Q: What does a learned potential, in random cells that it relaxed and DFT didn't give for ordered Mg0.4Hg0.2Zn0.4Se in I-4m2, No. 119 (pair: Hg Zn)?
A: The E_ord (MLIP energies, cells relaxed with the MLIP and not DFT) is -1 meV per atom.

Task: estimate the a learned potential, in random cells that it relaxed and DFT didn't result for BeZnTe2 in I-42d, No. 122 (pair: Be Zn).
Answer: E_ord (MLIP energies, cells relaxed with the MLIP and not DFT) 11 meV per atom

Task: estimate the a learned potential, in random cells that it relaxed and DFT didn't result for Rh3Ni2La in P6/mmm, No. 191 (pair: Ni Rh).
Answer: E_ord (MLIP energies, cells relaxed with the MLIP and not DFT) 55 meV per atom

Task: estimate the a learned potential, in random cells that it relaxed and DFT didn't result for Ni7Co4Fe in P-1, No. 2 (pair: Co Ni).
Answer: E_ord (MLIP energies, cells relaxed with the MLIP and not DFT) 3 meV per atom

Q: What does a learned potential, in random cells that it relaxed and DFT didn't give for AgAlSnSe4 in I-4 (pair: Al Sn)?
A: The E_ord (MLIP energies, cells relaxed with the MLIP and not DFT) is 17 meV per atom.

Task: estimate the a learned potential, in random cells that it relaxed and DFT didn't result for TaHfN in P4/nmm, No. 129 (pair: Hf Ta).
Answer: E_ord (MLIP energies, cells relaxed with the MLIP and not DFT) 289 meV per atom